DFT results

formula & symmetry & system & functional & result \\
\hline
SrAsH & R3m & - & WC & ΔH$_f$ -0.73 eV atom⁻¹ \\
Cs2MoO2S2 & C2/c & -1.2% biaxial strain in the (001) plane & DFT (r2SCAN) & E$_{strain}$ 0.843 meV atom⁻¹; mean in-plane stress (negative in compression) -0.398 GPa \\